PdPt₈, thin film exposing the (110) face, about 12 Å thick ({100} on the underlying cubic axes)
functional: GGA-PBEsol
work function: 5.79 eV

(110) tetragonal AgAuTa surface (#129), 4.0 Å film
functional: HSE06 hybrid DFT
work function: 4.25 eV

tetragonal Ni₅SiSe₂ (#139), 2D sheet, 1 layer
functional: DFT-LDA
work function: 4.83 eV

Cs2TaF2Br4 (C2/m), (110) surface, 12.2 Å film
functional: GGA-PBEsol
work function: 3.35 eV

MgCaSbI, Bi substitutional on Ca (Bi_{Ca}) in a sheet, 1 in 8
functional: GGA-PBEsol
remark: doubtful
work function: 4.21 eV

(100) tetragonal Ni₂CoW surface (#139), 7.0 Å film
functional: GGA-PBEsol
work function: 4.95 eV

W₃Ti₂, thin film exposing the (0001) face, about 9 Å thick ({111} on the underlying cubic axes)
functional: r2SCAN meta-GGA
work function: 3.53 eV

(110) cubic IrBa₂O₆ surface (#225), 11.4 Å film
functional: GGA-PBEsol
work function: 5.34 eV

(110) cubic AuMgSb surface (#216), 9.1 Å film
functional: v2-sregTM
work function: 4.04 eV

(100) monoclinic NiMg₄O₅ surface (#12), 8.6 Å film
functional: GGA-PBEsol
work function: 4.15 eV

(100) tetragonal Zr₄N₃ surface (#139), 9.1 Å film
functional: GGA-PBEsol
work function: 2.80 eV

(11-20) hexagonal Ga₅Sr surface (#191), 11.4 Å film
functional: HSE06 hybrid DFT
work function: 3.31 eV

(101) tetragonal Zr₂Ge surface (#140), 6.2 Å film
functional: GGA-PBEsol
work function: 3.39 eV

(10-10) trigonal Cu₂RhMg₃ surface (#164), 15.2 Å film
functional: HSE06 hybrid DFT
work function: 3.77 eV

(100) tetragonal SnNi₂LaP surface (#129), 8.5 Å film
functional: r2SCAN meta-GGA
work function: 3.95 eV

(11-20) rhombohedral ReCsF₆ surface (#148), 12.1 Å film
functional: GGA-PBEsol
work function: 5.48 eV

(110) cubic AlNiMoTa surface (#216), 10.8 Å film
functional: GGA-PBEsol
work function: 4.52 eV

Nb₂SnPtS₈, neutral Pt on the Nb site (Pt_{Nb}) (site 2 of 2) in a sheet, 36-atom cell
functional: r2SCAN+SOC
work function: 5.84 eV

(11-20) trigonal Al₄CuAg₂Ir surface (#156), 4.2 Å film
functional: r2SCAN+SOC
work function: 4.50 eV

(001) monoclinic CuRbTe₃ surface (#15), 15.4 Å film
functional: vdW-DF3-opt2
work function: 4.90 eV

(100) tetragonal PtTiO₄ surface (#109), 9.7 Å film
functional: r2SCAN+D3(BJ)
work function: 6.93 eV

(110) tetragonal TaHfC₂ surface (#129), 6.8 Å film
functional: r2SCAN meta-GGA
work function: 3.41 eV

Pt₂S₃Se, Rh substitutional on Pt (Rh_{Pt}) (site 3 of 3) in a sheet, 1 in 12
functional: HSE06 hybrid DFT
work function: 6.64 eV

(11-20) trigonal TiHf₃As₄ surface (#156), 3.7 Å film
functional: SOGGA
work function: 4.62 eV